r²SCAN run on La2PtAuZn4 [#38], Co substituting for Pt, sublattice concentration 1/4 finished: density of states within about 0.4 eV of the Fermi energy = 0.516 states/eV per atom
LDA run on Zr6Al2P [#189] (remark: doubtful: it includes the strain energy of another functional's geometry) finished: E_f = -0.62 eV per atom
MACE-MPA-0 (machine-learned potential) run on gallium(III) sulfide [#8], Zn substituting for Ga (site 4 of 4), sublattice concentration 1/12 finished: substitution energy E_sub = 0.20 eV
evGW0@r2SCAN run on beryllium diphosphide [#15], Rh substituting for P (site 1 of 5), sublattice concentration 1/16 finished: calculated largest gap near EF = 1.372 eV, calculated HOMO-LUMO gap = 1.372 eV
PBEsol+DMFT run on MnNi2Zn [P4/mmm], neutral Mn vacancy, 32-atom cell finished: max. long-lived d moment (PM state) = 3.603 μ_B, maximum equal-time d-shell moment = 3.731 μ_B
WC run on Co2Al3Ga [#224] (remark: doubtful: it includes the strain energy of another functional's geometry) finished: mixing energy relative to CoAl2 and CoGa2 in the Fm-3m structure = -1.820 meV/atom
HISS run on Sn3Ge4 [C2/m], (001) surface, 12.8 Å film, hydrogen-capped (remark: doubtful: this k-mesh is coarse for a metal) finished: electron affinity χ = 3.70 eV
PBEsol run on Zr2TiGe2 [#127] finished: V/N = 18.0 Å^3/atom
r²SCAN run on In3Ga2P2Sb3 [#5], Cd substituting for In (site 1 of 2), sublattice concentration 1/9 finished: calculated largest gap near EF = 0.536 eV, calculated HOMO-LUMO gap = 0.000 eV
PBEsol run on cubic Laves phase TiCo2, Cd substituting for Co, sublattice concentration 1/16 finished: a = 6.633 Å, average distance from the dopant site to its 6 nearest neighbors = 2.458 Å, volumetric strain based on volume per atom = 3.738 %
LDA run on NbMoSe3Te [#31], two-dimensional structure, N = 2 layers finished: density of states within about 0.2 eV of the Fermi energy = 0.851 states/eV per atom
PBEsol+DMFT run on MnAuO3 [#2], H substituting for O (next to 1 Au and 2 Mn), sublattice concentration 1/18 (remark: not the ground state) finished: max. long-lived d moment (PM state) = 4.763 μ_B, maximum equal-time d-shell moment = 4.788 μ_B
r2SCAN+rVV10 run on Ta2W2MoS10, neutral Ta vacancy (site 1 of 2) in a sheet, 30-atom cell finished: calculated HOMO-LUMO gap = 0.000 eV
r2SCAN+D3(BJ)-ATM+SOC run on PdAuAl4 (101) surface [#123], 3.4 Å thick film (remark: doubtful) finished: work function Φ = 4.28 eV
mTASK run on MgIn2HfO6 [#146], neutral O vacancy (site 1 of 2), periodic cell with 40 atoms finished: calculated largest gap near EF = 3.332 eV, calculated HOMO-LUMO gap = 3.332 eV
PBEsol run on CeIrAlH2 [P63/mmc], N substituting for H, 1 in 12 finished: substitution energy E_sub = -0.85 eV
PBEsol run on tetragonal diplatinum silicide, Sn substituting for Pt, sublattice concentration 1/16 (remark: doubtful) finished: substitution energy E_sub = 2.98 eV
HSE06 run on 4H(b)-tantalum diselenide, N substituting for Se (site 1 of 2), sublattice concentration 1/24 (remark: doubtful: it includes the strain energy of another functional's geometry) finished: substitution energy E_sub = 0.30 eV
LDA run on Pb4Sn3S4Se3 [#8], neutral Sn vacancy (site 3 of 3), 42-atom cell, chemical potentials of the pure elements (remark: doubtful: it includes the strain energy of another functional's geometry) finished: E_form = 1.66 eV
r²SCAN run on CdSnBi2 (110) surface [#122], 9.5 Å thick film finished: E_vac − E_VBM = 4.37 eV
r²SCAN run on L12 PdCu3 [#221], Fe substituting for Cu, sublattice concentration 1/24 finished: a = 3.676 Å, average distance from the dopant site to its 12 nearest neighbors = 2.604 Å, volumetric strain based on volume per atom = 0.281 %
PBEsol run on InAlGaBP4 [#6] finished: B0 = 86 GPa
HSE06+D3(BJ) run on NbSn3S7Se [#156], Ga substituting for Sn (site 3 of 3), sublattice concentration 1/9 finished: substitution energy E_sub = 0.82 eV
LDA run on Cs2CuBrCl6 [#139], I substituting for Br, sublattice concentration 1/4 (remark: doubtful) finished: calculated HOMO-LUMO gap = 0.154 eV
v2-sregTM run on Nb3Au [P4/mmm], (110) surface, 11.9 Å film finished: density of states within about 0.2 eV of the Fermi energy = 0.934 states/eV per atom
HSEsol run on MgInBi [F-43m], (110) surface, 7.4 Å film finished: work function Φ = 3.95 eV
SOGGA run on Mg2Cd3S5 (100) surface [#119], 8.2 Å thick film (remark: doubtful: it includes the strain energy of another functional's geometry) finished: E_surf = 0.50 J m⁻²
PBEsol run on MgCd2SSe2 (010) surface [#44], 12.6 Å thick film finished: calculated minimum direct band gap = 1.675 eV
PBEsol run on MgZrRhZn [F-43m], Ca substituting for Mg, 1 in 8 finished: substitution energy E_sub = 0.81 eV
TM run on PtNi3Zn4 [#47] finished: density of states within about 0.4 eV of the Fermi energy = 0.345 states/eV per atom
r2SCAN+rVV10 run on In3SnBi [#2], Pb substituting for Sn, sublattice concentration 1/6 finished: density of states within about 0.4 eV of the Fermi energy = 0.383 states/eV per atom
r2SCAN+rVV10+SOC run on MgHgTe2 [Pmn21], (100) surface, 6.9 Å film (remark: doubtful: it includes the strain energy of another functional's geometry) finished: E_surf = 0.38 J m⁻²